transition-state theory on r2SCAN+rVV10 predicts that the reaction MoOF3* + H2 → MoHOF2* + HF on a-WO₃ (4.1 OH nm⁻²), modelling the native oxide of tungsten, bearing the surface product of O-H* + MoOF₄ → O-MoOF₃* + HF (supercell area 1.46 nm², p_gas = 10 Pa) (remark: not checked against measurements; one patch of a glass that a learned potential made; the precursor's own reaction is doubtful) has a log10 k in s⁻¹ for the product desorption step at 250 °C of 11.0 and a log10 of the reaction probability at 250 °C of -16.1.
r2SCAN+rVV10 predicts that the reaction C4H7O2* + H2O → nPrCOOH + OH* at a full inhibitor layer of butanoic acid (bound by nPrCOOH + OH* → C4H7O2* + H2O; 3.4 per nm²) on amorphous SiO₂ surface with an OH density of 4.1 nm⁻² (1.45 nm² supercell) (remark: this method missed its lab check on layers' densities and losses; one patch of a glass that a learned potential made; the slab has a lower form) has a reaction energy from the separated reactants to the adsorbed products of -0.82 eV, an overall reaction energy, separated reactants to separated products of 0.35 eV, an annealed-surface reaction energy, separated reactants to separated products of 0.15 eV and a gaseous product desorption energy of 1.18 eV.
HSE06-D3(BJ)//r2SCAN+rVV10 gives (cyclopentadienyl)tris(dimethylamido)hafnium adsorbed on a full inhibitor layer of 1-octanethiol (bound by OctSH + OH* → C8H17S* + H2O; 4.2 per nm²), less one molecule per cell, on amorphous HfO2 with 6.7 OH per nm² (1.19 nm² cell) (remark: not checked against measurements; one patch of a glass that a learned potential made) an energy change on adsorption of the intact molecule (negative if bound) of -0.86 eV.
optB88-vdW//r2SCAN+rVV10 gives the reaction O-[C3H9Si]* + Hf(NMe2)4 → O-Hf(NMe2)3* + [C3H9Si]NMe2 (Hf(NMe2)4 = tetrakis(dimethylamido)hafnium) at a full inhibitor layer of (dimethylamino)trimethylsilane (bound by SiMe3(NMe2) → SiC3H9* + C2H6N*; 1.1 per nm²) on 0.25 ML O(hcp)/Ru(0001) in the (2×2) phase (1.76 nm² supercell) (remark: not checked against measurements) a reaction energy from the separated reactants to the adsorbed products of -2.03 eV.
transition-state theory on rev-vdW-DF2//r2SCAN+rVV10 predicts that tetrakis(dimethylamido)hafnium adsorbed on a full inhibitor layer of butanethiol (bound by BuSH + OH* → C4H9S* + H2O; 3.8 per nm²) on disordered RuO2 layer on Ru(0001), with 3.8 OH per nm² (a model of ruthenium's native oxide) (1.57 nm² cell) (remark: not checked against measurements; its electronic state is in doubt; one patch of a glass that a learned potential made; with estimated vibrations) has a log10 of the molecular desorption rate constant in s⁻¹ at 150 °C of 11.7.
r2SCAN+rVV10 gives a full inhibitor layer of (tert-butyl)(dimethylamino)dimethylsilane (bound by SiMe2(tBu)(NMe2) → SiC8H20N* + ½ H2) on clean W(110) (1.48 nm² slab cell, inhibitor loading 2.0 molecules/nm²) (remark: its electronic state is in doubt) an E_vac − EF of 3.08 eV.
ωB97M-V//r2SCAN+rVV10 gives the reaction Cl* + Hf(NEtMe)4 → NEtMe* + HfCl(NEtMe)3 (Hf(NEtMe)4 = tetrakis(ethylmethylamido)hafnium) on β-Si₃N₄(0001) surface with 6.0 Cl atoms and 6.0 NH groups per nm² (1.50 nm² supercell) (remark: not checked against measurements) a reaction energy from the separated reactants to the adsorbed products of -1.69 eV, an overall reaction energy, separated reactants to separated products of -0.96 eV and a gaseous product desorption energy of 0.74 eV.
transition-state theory on r2SCAN+rVV10 predicts that MoCl5 adsorbed on a full inhibitor layer of pyridine (bound by pyridine → C5H4N* + H*; 2.0 per nm²) on amorphous MoO3 with 4.1 OH per nm² (a model of molybdenum's native oxide) (1.46 nm² cell) (remark: not checked against measurements; its electronic state is in doubt; one patch of a glass that a learned potential made; with estimated vibrations) has an Arrhenius E_des for intact molecular desorption at 400 °C of 1.90 eV, a log10(A_des / s⁻¹) for molecular desorption at 400 °C of 16.9, a log10 of the molecular desorption rate constant in s⁻¹ at 250 °C of -1.5, a log10 of the molecular desorption rate constant in s⁻¹ at 400 °C of 2.6 and a log10 of the molecular desorption rate constant in s⁻¹ at 550 °C of 5.2.
transition-state theory on r2SCAN+rVV10 gives the reaction O-H* + RuCp2 → O-Ru(C5H5)* + CpH (RuCp2 = bis(cyclopentadienyl)ruthenium) on OH-terminated wurtzite ZnO(0001) with a bridging hydroxyl density of 5.6 nm⁻² (supercell area 1.08 nm², p_gas = 10 Pa) (remark: this method missed its lab check on sticking probabilities; the polar slab has an unscreened field) a log10 of the net turnover frequency in s⁻¹ at 150 °C, neglecting competing reactions of -12.6, a log10 of the net turnover frequency in s⁻¹ at 250 °C, neglecting competing reactions of -9.8, a log10 of the net turnover frequency in s⁻¹ at 350 °C, neglecting competing reactions of -8.2 and a log10 of the net turnover frequency in s⁻¹ at 450 °C, neglecting competing reactions of -7.1.
transition-state theory on r2SCAN+rVV10 predicts that the reaction Hf(OiPr)4 → C12H27HfO4* + H* (by C-H scission; Hf(OiPr)4 = tetraisopropoxohafnium) at a full inhibitor layer of acetic acid (bound by AcOH → C2H3O2* + ½ H2; 6.7 per nm²) on clean Cu(111) (supercell area 1.48 nm², p_gas = 10 Pa) (remark: not checked against measurements; a product has no bond to the surface, and might desorb; the inhibitors move aside, over an unknown barrier; with estimated vibrations) has a common logarithm of the rate coefficient for the reverse process (per second) at 250 °C of 5.9.
transition-state theory on HSE06-D3(BJ)//r2SCAN+rVV10 predicts that the reaction Si3H8 → SiH2(SiH3)* + SiH3* (opening one of the surface's Si-Si bonds) on H-terminated Si(110) (one H per top-layer Si atom) (supercell area 1.25 nm², p_gas = 10 Pa) (remark: r2SCAN+rVV10 missed its lab check on sticking probabilities; with estimated vibrations) has a log10 of the surface reaction rate constant relative to the adsorbed state, k in s⁻¹, T = 250 °C of -17.6.
r2SCAN+rVV10 gives the reaction Ru(acac)3 → Ru(acac)2* + acac* (Ru(acac)3 = tris(acetylacetonato)ruthenium) on clean Co(0001) (1.47 nm² supercell) (remark: this method missed its lab check on barriers; crowded by its periodic images; from a constrained structure, not a true saddle; the adsorbed molecule has a nearly broken bond) an ETS − EIS, with the adsorbed state as initial state (IS) of 0.27 eV.
transition-state theory on HSE06-D3(BJ)//r2SCAN+rVV10 predicts that the reaction O-H* + TiCl4 → O-TiCl3* + HCl at a full inhibitor layer of acetylacetone (enol) (bound by Hacac + OH* → C5H7O2* + H2O; 2.0 per nm²), less one molecule per cell, on amorphous TiO₂ surface with an OH density of 4.1 nm⁻² (supercell area 1.46 nm², p_gas = 10 Pa) (remark: not checked against measurements; one patch of a glass that a learned potential made; with estimated vibrations) has an Arrhenius activation energy Ea with the adsorbed state as initial state, T = 250 °C of 0.58 eV, a log10 of the surface reaction rate constant relative to the adsorbed state, k in s⁻¹, T = 250 °C of 7.5, a common logarithm of the rate coefficient for the reverse process (per second) at 250 °C of 8.4, a −kB d ln k_des/d(1/T) of the gaseous product at 250 °C of 0.32 eV, a log10 k in s⁻¹ for the product desorption step at 250 °C of 12.2 and a log10 of the reaction probability at 250 °C of 0.0.
transition-state theory on rev-vdW-DF2//r2SCAN+rVV10 (no better than guessing on published processes) predicts that the initial uptake of Mo(C6H6)2 with no inhibitor on TiN(111), with a full layer of O in the places of the next N, and H on one O in three versus amorphous SiO2 with 4.1 OH per nm² (precursor at 10 Pa) (remark: this method missed its lab check on sticking probabilities; first steps on ideal surfaces, not a film's selectivity; one patch of a glass that a learned potential made; the limits are for a further step that takes 1 s or no time; the slab has a lower form; this approach missed its lab check on selectivity; uptake on SiO2 may be too low; uptake on oxidised TiN may be too low) has a log₁₀ of uptake rate on oxidized TiN over SiO₂ (lower limit, 150 °C) of -9.9, a log₁₀ of uptake rate on oxidized TiN over SiO₂ (lower limit, 250 °C) of -7.8, a log₁₀ of uptake rate on oxidized TiN over SiO₂ (lower limit, 350 °C) of -6.3, an upper estimate of the log10 relative uptake rate, surface-oxidized TiN versus SiO₂, at 150 °C of -6.5, an upper estimate of the log10 relative uptake rate, surface-oxidized TiN versus SiO₂, at 250 °C of -2.4 and an upper estimate of the log10 relative uptake rate, surface-oxidized TiN versus SiO₂, at 350 °C of 0.4.
r2SCAN+rVV10 predicts that MoF6 adsorbed on θ-TaN(0001) with every next-layer N site taken by NH (0.89 nm² supercell) (remark: includes a rearrangement of the surface) has a Δμz of the cell on adsorption, with z along the outward normal and positive meaning positive end outward of -1.33 e Å, a change in work function upon adsorption of 2.71 eV, a zero-point correction to the adsorption energy, ΔE_ZPE of 0.02 eV and an entropy change upon adsorption within the harmonic approximation, T = 250 °C, p = 1 bar of -164 J/(mol K).
transition-state theory on rev-vdW-DF2//r2SCAN+rVV10 gives tricarbonyl(trimethylenemethane)ruthenium adsorbed on a full inhibitor layer of 2,2,6,6-tetramethyl-3,5-heptanedione (enol) (bound by Hthd → C11H19O2* + ½ H2; 1.7 per nm²) on bare TiN(100) surface (supercell area 1.78 nm², p_gas = 10 Pa) (remark: not checked against measurements; with estimated vibrations) a log₁₀ of the equilibrium fractional surface coverage of the undissociated molecule at 250 °C, reactions excluded of -10.9.
transition-state theory on rev-vdW-DF2//r2SCAN+rVV10 gives the reaction Si-H* + MoCl5 → Si-MoCl4* + HCl on Si0.5Ge0.5(100)-(2×1), with one H on each dimer atom (1.22 nm² cell, gas at 10 Pa) (remark: this method missed its lab check on sticking probabilities; one random arrangement of the alloy; with estimated vibrations) a log10 of the net turnover frequency in s⁻¹ at 150 °C, neglecting competing reactions of 0.4, a log10 of the net turnover frequency in s⁻¹ at 250 °C, neglecting competing reactions of 0.3, a log10 of the net turnover frequency in s⁻¹ at 350 °C, neglecting competing reactions of 0.2 and a log10 of the net turnover frequency in s⁻¹ at 450 °C, neglecting competing reactions of 0.2.
transition-state theory on r2SCAN+rVV10 gives MoF6 adsorbed on a full inhibitor layer of aniline (bound by aniline → C6H6N* + ½ H2; 2.6 per nm²) on clean Mo(110) (supercell area 1.54 nm², p_gas = 10 Pa) (remark: not checked against measurements; each molecule is taken to wait as the bound ion; the adsorbed precursor is ionized, so this holds only at about one per cell; with estimated vibrations) a log₁₀ of the equilibrium fractional surface coverage of the undissociated molecule at 400 °C, reactions excluded of 0.0.
HSE06-D3(BJ)//r2SCAN+rVV10 gives the reaction Ru(acac)2* + H2 → RuH(acac)* + Hacac on amorphous Ta2O5 with 4.7 OH per nm², carrying the product of O-H* + Ru(acac)3 → O-Ru(acac)2* + Hacac (1.27 nm² supercell) (remark: not checked against measurements; a higher saddle may lie on the way; an unconfirmed saddle; one patch of a glass that a learned potential made; the slab has a lower form) an ETS − EIS, with the adsorbed state as initial state (IS) of 1.42 eV.
rev-vdW-DF2//r2SCAN+rVV10 predicts that the reaction [C6H5N]H* + Ru(EtCp)2 → [C6H5N]Ru(EtCp)* + EtCpH (Ru(EtCp)2 = bis(ethylcyclopentadienyl)ruthenium) at a full inhibitor layer of aniline (bound by aniline → C6H6N* + H*; 2.7 per nm²), less one molecule per cell, on bare amorphous Al₂O₃ surface (1.11 nm² supercell) (remark: not checked against measurements; crowded by its periodic images; one patch of a glass that a learned potential made) has an ETS − EIS, with the adsorbed state as initial state (IS) of 3.67 eV.
HSE06-D3(BJ)//r2SCAN+rVV10 predicts that the reaction Mo(cht)(CO)2* + H2 → Mo(cht)(CO)2(H2) (which leaves the surface) on AlN(0001), with NH2 on three in four of the top Al atoms and NH3 on the rest, carrying the product of Mo(cht)(CO)3 → Mo(cht)(CO)2* + CO (1.00 nm² supercell) (remark: not checked against measurements; the polar slab has an unscreened field) has an overall reaction energy, separated reactants to separated products of 0.49 eV.